Calculated properties

Crystal	Symmetry	Case	Theory	Remark	net magnetic moment μ [μB/atom]	measured
CoMo$_2$Ti	Imm2	-	HSEsol	-	0.4	-
AcCuO₆Te	P312, #149	shear strain of +3.6% between the [112̄0] and [0001] directions	AM05	-	0.2	-
CoCu$_{10}$Pt	C2/m	at 3 GPa	WC	-	0.1	-
HfFe5	F-43m	-	r2SCAN+rVV10	-	1.9	-
GaIrRuV	F-43m	at 3 GPa	PBEsol	-	0.2	-
Cl$_2$V	C2/m	-	LDA (VWN)	-	0.0	-
Ga$_2$NiSe$_4$	I-42m	-	PBEsol+SOC	-	0.0	-
Mn$_2$W	C2/m	-	PBEsol	-	0.8	-
Ni	Pm-3n	-	PBEsol	-	0.6	Ni (phase not stated): saturation moment per atom 0.62 μB (total moment, spin plus orbital)
HfS$_2$Te$_2$V	P-3m1	lattice fixed to that of HfSnS$_2$Te$_2$	LDA	-	0.2	-
Co3Pt6NiPd2	P-1	-	LDA	-	0.7	-
Pt$_2$RuV	P4/mmm	-	optB88-vdW	-	0.1	-
Al$_3$MnRh$_2$	P4/mmm	biaxial ε$_∥$ = +1.5%, (001) plane	LDA	-	0.2	-
F$_6$MoNaTl$_2$	Fm-3m	-	BLYP	-	0.3	-
CuGdO$_2$	P6$_3$/mmc	biaxial ε$_∥$ = -1%, (0001) plane	DD-r2SCANH	-	1.8	-
TiAuCl6	P-1	-	rVV10	-	0.1	-
TaNiP	P-6m2	on the lattice of HfNiP	r2SCAN	-	0.0	-
F$_6$InSbV	P3	biaxial ε$_∥$ = +1%, (0001) plane	PBEsol+U+SOC	-	0.3	-
B$_2$Eu	I4/mmm	-	HSE06	not the ground state	2.3	-
NiO$_6$Sc$_2$Si	R-3	-	TASK	-	0.2	-
AlCuF$_6$	R-3	-	PBEsol+SOC	-	0.2	-
Co$_2$Pt	P-3m1	-	r2SCAN+rVV10	-	1.3	-
CaO$_4$Ru	I4$_1$/a	-	r2SCAN0	-	0.0	-
F$_6$NO$_2$Ru	Cmmm	-	optPBE-vdW	-	0.3	-